Simulation summary

* In3CrS6 [R3]: r2SCAN and PBEsol+U highest polar longitudinal frequency 347 cm-1
* MgSn(PO4)2 [C2/m]: r2SCAN meta-GGA highest polar longitudinal frequency 1283 cm-1
* Nb3Y11O24 [P1, no. 1]: r2SCAN meta-GGA highest polar longitudinal frequency 789 cm-1
* Ru2Ca4O9 [P2_1/c, no. 14]: r2SCAN and HSE06 highest polar longitudinal frequency 775 cm-1